First-principles data

We ran r²SCAN+rVV10 on Co2MnSn(100) (Fm-3m) on CuS2(100) (Pa-3) and found that its work of separation is 3.10 J/m², its shortest distance across is 2.13 Å and its contact potential is -0.98 eV.
We ran r²SCAN+rVV10 on BN(110) (F-43m) on WN(0001) (P-6m2) (remark: an idealized interface; this method failed its lab check) and found that its inverse interface capacitance with relaxed ions is -1.0 m²/F and its added equivalent oxide thickness with relaxed ions is -0.3 Å.
We ran r²SCAN+rVV10 on YOF(0001) (R-3m) on SnSb2Te4(0001) (R-3m) and found that its work of separation is 0.23 J/m², its shortest distance across is 3.18 Å and its interface dipole is 0.02 eV.
We ran r²SCAN+rVV10 on VN(100) (Fm-3m) on MoSi2(001) (I4/mmm) and found that its work of separation is 1.66 J/m², its shortest distance across is 1.81 Å and its contact potential is -0.84 eV.
We ran r²SCAN+rVV10 with HSE06 band edges on P21/m In6S7(001) on Pnma MgB4(100) and found that its valence offset (film less substrate) is -1.13 eV and its conduction offset (film less substrate) is -1.10 eV.
We ran r²SCAN+rVV10 on NaCl(100) (Fm-3m) on AlInN2(100) (Pmc2_1) [wurtzite (11-20)] and found that its work of separation is 1.12 J/m², its shortest distance across is 2.29 Å and its interface dipole is -2.40 eV.
We ran r²SCAN+rVV10 on MgAg(110) (Pm-3m) on SrTiO3(110) (Pm-3m) (remark: this method failed a lab check: work of separation) and found that its work of separation is 1.41 J/m².
When a 4H-SiC channel with an a-Ho2O3 dielectric is calculated with r²SCAN with hybrid band edges (remark: a learned potential made the glass; 4f levels left out), the hole barrier is 2.598 eV.
We ran dielectric-dependent PBE0 on an InP channel with an a-Si0.6Nb0.4O2.2 dielectric (remark: a learned potential made the glass; this method failed its lab check) and found that its theoretical insulator gap is 6.665 eV.
When SiGe(001) covered by CaAg is calculated with r²SCAN, the interface energy is -0.30 J/m².
When the AlGaAs (18.75% Al)/AlAsP (18.75% P) heterojunction, (001) orientation, at the in-plane lattice constant of AlAs0.8125P0.1875 is calculated with HSE06 + spin-orbit coupling, the electron barrier from the first layer into the second is -0.149 eV, the hole barrier from the first layer into the second is 0.579 eV, the theoretical first layer's gap is 1.562 eV and the theoretical second layer's gap is 1.992 eV.
When P in place of Si at the interface of C49-TiSi2(021) on Si(110) (1.19×10¹⁴ per cm²) is calculated with r²SCAN (remark: an idealized interface; this method failed its lab check), the shift of the electron barrier (doped less clean) is 0.01 eV.
When a 4H-SiC channel with an a-Al0.7Pr0.3O1.5 dielectric is calculated with r²SCAN with hybrid band edges (remark: a learned potential made the glass; this method failed a lab check: barrier for electrons; 4f levels left out), the electron barrier is 0.919 eV.
We ran r²SCAN+rVV10 on CoAl2O4(100) (Fd-3m) on Ba2SnO4(001) (I4/mmm) and found that its work of separation is 1.71 J/m², its shortest distance across is 1.76 Å and its interface dipole is 2.83 eV.
We ran r²SCAN+rVV10 with HSE06 band edges on the V6C5(0001) (P3_112)/GeTe(111) (Fm-3m) interface (remark: this method failed a lab check: a barrier's change between two metals on one substrate) and found that its electron barrier is 0.65 eV and its hole barrier is -0.37 eV.
When the InGaAs (56.25% In)/InGaAs (31.25% In) heterojunction, (001) orientation, at the in-plane lattice constant of InP is calculated with HSE06 + spin-orbit coupling, the electron barrier from the first layer into the second is 0.047 eV, the hole barrier from the first layer into the second is -0.059 eV, the theoretical first layer's gap is 0.601 eV and the theoretical second layer's gap is 0.589 eV.